Computed values

We ran LAK on r2SCAN geometries on an O atom (bonded to 1 In, 1 Ga and 1 Zn; to 1 In, 1 Ga and 2 Zn without the defect; 2.56 Å from the defect) at an O vacancy with one H 2.5 Å away (charge -1; as H on metal; the missing O was bonded to 2 In, 1 Ga and 1 Zn; the metals nearest to the vacant site are In at 1.8 Å, In at 1.9 Å, Ga at 2.3 Å, Zn at 2.5 Å and Zn at 3.7 Å) in a-InGaZnO (In:Ga:Zn = 1:3:2) (remark: such values missed their lab check; a learned potential made the glass; metals trap two of the electrons, and in HSE06 such forms are almost never as stable as charge +1) and found that its nuclear quadrupole coupling constant C_Q of ¹⁷O is 3.51 MHz.
When splitting of chemisorbed AlFI2 into adsorbed AlI2 and a fluorine adatom on Al-terminated NiAl(100) is calculated with harmonic transition-state theory on optB88-vdW//rev-vdW-DF2 (remark: the same calculation in rev-vdW-DF2 missed its lab check on barriers; an adsorbate has partly split), the log10 of the reverse rate constant in s⁻¹ at 300 °C, per site at unit coverages is 7.6.